{"compound": "molybdenum disilicide", "space_group": "Cmcm, #63", "method": "r²SCAN", "density [g/cm^3]": 6.201, "mean distance to the closest neighbouring atom [angstrom]": 2.580, "lattice parameter along the a axis [angstrom]": 3.216, "lattice constant b [angstrom]": 12.36, "lattice parameter c [angstrom]": 4.101, "⟨dNN⟩ (Mo site, 10-fold coordination) [angstrom]": 2.621, "expt.": "MoSi2 (tetragonal, I4/mmm): density = 6.24 g/cm³ (X-ray density)"}
{"compound": "CuNiRh4", "space_group": "P3m1, #156", "system": "uniaxially strained by -2.4% along [0001]", "method": "LDA", "net spin moment [μB/atom]": 0.18}
{"compound": "Al3In2N3P2", "space_group": "R3m, #160", "system": "uniaxially strained by -3% along [0001]", "method": "PET-OMAD-S (machine-learned potential)", "strain energy [meV atom⁻¹]": 9.408, "applied uniaxial stress (σ > 0 for tension) [GPa]": -6.489}
{"compound": "Cr3Te2Se2", "space_group": "C2/m", "system": "spins ferromagnetic", "method": "HSE06", "density of electronic states g(E) within roughly 0.4 eV on either side of the Fermi level [states/eV per atom]": 0.203, "spin polarisation in the vicinity of the Fermi level [%]": 99.90, "largest single-site spin moment (m_max) [Bohr magnetons]": 3.637}
{"compound": "Rb2InGaAs2O", "space_group": "Cm", "system": "at 4 GPa", "method": "HSE06", "theoretical Eg [eV]": 1.92}
{"compound": "MoH3F3", "space_group": "R3m, #160", "system": "under an applied pressure of 8 GPa", "method": "HSE06+D3", "theoretical Eg [eV]": 4.34}
{"compound": "Cs2KYBr6", "space_group": "Fm-3m", "method": "PBEsol", "theoretical Eg [eV]": 4.30}
{"compound": "Co2FeS4", "space_group": "C2/m, #12", "method": "PBEsol", "formation enthalpy [eV atom⁻¹]": -0.56}
{"compound": "Li8Pt", "space_group": "I4/mmm, #139", "method": "PET-OMat-S (machine-learned potential)", "lowest Γ-point phonon frequency excluding acoustic modes (imaginary reported as negative) [cm^-1]": 120.7}
{"compound": "CoRu2W", "space_group": "Pmm2, #25", "method": "optB88-vdW", "theoretical Eg [eV]": 0.00}
{"compound": "ordered Sn2Ge0.5Si0.5C", "space_group": "Pm, #6", "system": "uniaxially strained by +4.5% along [100]", "method": "rMS-RPBEl", "density of electronic states g(E) within roughly 0.2 eV on either side of the Fermi level [states/eV per atom]": 0.245}
{"compound": "Sn3InNi2", "space_group": "P42/mcm, #132", "method": "HSE06", "remark": "doubtful: it includes the strain energy of another functional's geometry", "formation enthalpy [eV atom⁻¹]": -0.22}
{"compound": "Ir2NpSi2", "space_group": "P4/nmm, #129", "system": "uniaxially strained by +2.25% along [001]", "method": "PBEsol", "remark": "not the ground state", "density of electronic states g(E) within roughly 0.2 eV on either side of the Fermi level [states/eV per atom]": 1.891, "spin polarisation in the vicinity of the Fermi level [%]": 74.15, "largest single-site spin moment (m_max) [Bohr magnetons]": 3.312, "strain energy [meV atom⁻¹]": 5.208, "applied uniaxial stress (σ > 0 for tension) [GPa]": 4.359}
{"compound": "MnHgBr6", "space_group": "C2/m, #12", "method": "r2SCAN+rVV10", "avg. 1NN shell distance (Br site) [angstrom]": 2.463}
{"compound": "FeGe2C6P6", "space_group": "P-31m, #162", "method": "rVV10", "density [g/cm^3]": 2.534, "mean distance to the closest neighbouring atom [angstrom]": 1.783, "lattice parameter along the a axis [angstrom]": 7.313, "lattice parameter c [angstrom]": 6.494}
{"compound": "Ga2BaB2Se7", "space_group": "R32, #155", "method": "PBEsol", "conduction-band effective mass [m_e]": 0.54}
{"compound": "Al5Ni2RuCo2", "space_group": "P4mm, #99", "method": "SevenNet-l3i5 (machine-learned potential)", "C44 [GPa]": 76.71, "Poisson's ratio from the Hill-averaged bulk and shear moduli": 0.342, "longitudinal wave speed cL in a polycrystal [km s⁻¹]": 6.442, "transverse acoustic velocity vT in polycrystalline form [km s⁻¹]": 3.155, "elastic-constant Debye temperature TD [K]": 457.1}
{"compound": "Fe2Pr2O3Se2", "space_group": "I4/mmm, #139", "system": "+1.5% (001) biaxial strain", "method": "HISS", "largest single-site spin moment (m_max) [Bohr magnetons]": 3.341}
{"compound": "AgNi2Mo", "space_group": "P4/mmm, #123", "system": "with the lattice vectors of MoNi2Zn", "method": "LDA", "density of electronic states g(E) within roughly 0.2 eV on either side of the Fermi level [states/eV per atom]": 0.627, "average electron speed at the Fermi level [10⁵ m/s]": 4.664}
{"compound": "Tl2GeI4", "space_group": "I4/mmm, #139", "method": "HSE06", "theoretical Eg [eV]": 0.94}
{"compound": "Sc4AsS4", "space_group": "C2/m, #12", "method": "r²SCAN", "bulk modulus B0 [GPa]": 74}
{"compound": "ordered Sr0.5Ca0.5SO4", "space_group": "R-3, #148", "method": "SevenNet-l3i5 (machine-learned potential)", "Voigt–Reuss–Hill shear modulus [GPa]": 21.39, "polycrystalline Young's modulus (Hill) [GPa]": 55.77, "C11 [GPa]": 79.67, "C12 [GPa]": 43.12, "C13 [GPa]": 33.33, "C33 [GPa]": 57.13}
{"compound": "Mo2As3", "space_group": "C2/m, #12", "system": "uniaxial ε_[001] = +2%, ε⊥ = 0", "method": "HSE06", "theoretical Eg [eV]": 0.00}
{"compound": "Rb2SCl4", "space_group": "I4/mmm, #139", "method": "PBEsol", "static relative permittivity": 7.5}